Crystal & Case & Method & Remark & Lasting energy change (of the relaxed slab and whatever left it, at rest, over the untouched slab and the free projectile) [eV] \\
\hline
dimerized Ge(100) (2×1) with a single Cl chemisorbed on every dimer atom & one impact of a neutral 25 eV Ar atom, normal incidence, aimed 0.1 Å from the highest atom (Cl), path passing 0.10 Å from Cl 2.0 Å above the top and 0.69 Å from Ge at the top, slab at 0 K & RPBE on r2SCAN geometries & not checked against measurements; not converged with the k-mesh; one trajectory, not a mean & 2.97 \\